First-principles data

compound & space group & case & functional & remark & top zone-centre optical mode [cm^-1] \\
\hline
intermetallic IrCuAl$_{2}$ & Fm$\bar{3}$m & - & PBEsol & without LO-TO splitting & 321 \\
lead cadmium telluride (Pb$_{3}$CdTe$_{4}$) & Pmmm & +2% biaxial strain in (001), no Poisson relaxation & GFN1-xTB (tight binding) & without LO-TO splitting & 150 \\
Rb$_{2}$MoOBr$_{5}$ & I4mm & - & PBEsol & without LO-TO splitting & 958 \\
strontium rhodium aluminum silicide (SrRhAl$_{4}$Si$_{2}$) & P4/mmm & - & r2SCAN & without LO-TO splitting & 420 \\